Computed values

At the r2SCAN+rVV10 level, NaLaSe₂ [R-3m] shows a magnetic moment of 0.00 μB per atom.
According to r2SCAN+rVV10, ordered InSb₀.₇₅P₀.₂₅ [I-42m] has a magnetic moment of 0.00 μB per atom.
At the HSEsol level, CaNbO4 [P21/c] shows a magnetic moment of 0.00 μB per atom.
According to r2SCAN+U, Ni₅GeO₄(BO₃)₂ [Pmc2₁] (remark: the magnetic order is undecided) has a magnetic moment of 0.11 μB per atom.
At the r²SCAN level, Sc8CoNi2 [C2/m] (remark: the magnetic order is undecided) shows a magnetic moment of 0.02 μB per atom.
According to r2SCAN+rVV10, Ba₁₆Sn₇CS₃₂ [P1] has a magnetic moment of 0.00 μB per atom.
At the r²SCAN level, LaNiCd [P-62m] shows a magnetic moment of 0.00 μB per atom.
At the r2SCAN+rVV10 level, ferberite (iron tungstate) [P2/c] shows a magnetic moment of 0.00 μB per atom.
At the r2SCAN+U level, La₃U₂O₁₀ [Cm] shows a magnetic moment of 0.07 μB per atom.
According to r2SCAN+rVV10, hafnium tritelluride (HfTe₃) [Cmcm] has a magnetic moment of 0.00 μB per atom.
At the r2SCAN+rVV10 level, RhCu₂Zn₅ [P4/mmm] shows a magnetic moment of 0.00 μB per atom.
At the r²SCAN level, Co₅Ir₂ [C2/m] shows a magnetic moment of 1.66 μB per atom.
At the OFR2 level, W₅N₆ [P6₃/mcm] shows a magnetic moment of 0.00 μB per atom.
At the r2SCAN+rVV10 level, Y₂CSe [R-3m] shows a magnetic moment of 0.00 μB per atom.
According to r²SCAN, Al₇VW₁₂O₄₈ [P1] has a magnetic moment of 0.00 μB per atom.
According to r²SCAN, α-scandium has a magnetic moment of 0.68 μB per atom.
At the r2SCAN+U level, Ca₃Ni₄V(SO₄)₈ [C2/m] (remark: the magnetic order is undecided) shows a magnetic moment of 0.06 μB per atom.
At the r²SCAN level, HfGe [Fm-3m] shows a magnetic moment of 0.00 μB per atom.
According to r²SCAN, Ti₂Pd₃ [Cmcm] has a magnetic moment of 0.00 μB per atom.
At the r²SCAN level, Fe₄₇GaGe₁₆ [I4/mmm] shows a magnetic moment of 1.92 μB per atom.
According to r2SCAN+U, ordered Ca₃FeAlZr₁.₇₅Ti₀.₂₅SiO₁₂ [P1] has a magnetic moment of 0.00 μB per atom.
At the r2SCAN+U level, Sr₁₆Co₇CrNb₈O₄₈ [C2/m] shows a magnetic moment of 0.04 μB per atom.
According to r²SCAN, Co3Pt2Ga8 [Cmmm] has a magnetic moment of 0.00 μB per atom.
At the r²SCAN level, SiTe₃ [P2₁/c] shows a magnetic moment of 0.00 μB per atom.